Calculated properties

Task: estimate the r2SCAN+rVV10 result for the reaction Si-N + H2O → Si-OH + H-N of one molecule with one Si-N bond in amorphous Hf2Si2O5N2 (at one 1.69 Å bond picked as typical, with the attacked Si bonded to 2 O and 2 N, and the leaving N to 3 Si at angles of 120° and 151° to the bond, in the product) (remark: a learned potential made the glass; other bonds change too; the attacked bond doesn't fully break).
Answer: distance from the attacked Si to the leaving N 1.82 Å, distance from the attacked Si to the molecule's O 1.73 Å, distance from the molecule's O to the transferred H 2.71 Å and distance from the leaving N to the transferred H 1.03 Å

Q: What does r2SCAN+rVV10 give for the reaction Si-N + H2O → Si-OH + H-N of one molecule with one Si-N bond in amorphous Si36N22C28H54 (SiCN:H, [H] = 39 at.%) (at one 1.77 Å bond picked for a low transition state, with the attacked Si bonded to 2 N and 2 C, and the leaving N to 1 H and 2 Si at angles of 116° and 118° to the bond, with the molecule beside it, before it reacts) (remark: the glass is a bond-switching model)?
A: The distance from the attacked Si to the leaving N is 1.78 Å, the distance from the attacked Si to the molecule's O is 4.12 Å, the distance from the molecule's O to the transferred H is 0.97 Å and the distance from the leaving N to the transferred H is 3.30 Å.

Task: estimate the r2SCAN+rVV10 result for the reaction Si-N + H2 → Si-H + H-N of one molecule with one Si-N bond in amorphous SiOCN with 11% H (modelled as Si40O40N18C10H14) (at one 1.73 Å bond picked for a low transition state, with the attacked Si bonded to 2 O, 1 N and 1 C, and the leaving N to 3 Si at angles of 107° and 135° to the bond, in the product) (remark: the glass is a bond-switching model; the attacked bond doesn't fully break).
Answer: distance from the attacked Si to the leaving N 2.05 Å, distance from the attacked Si to the molecule's attacking H 1.51 Å, distance from the molecule's attacking H to the transferred H 2.13 Å and distance from the leaving N to the transferred H 1.02 Å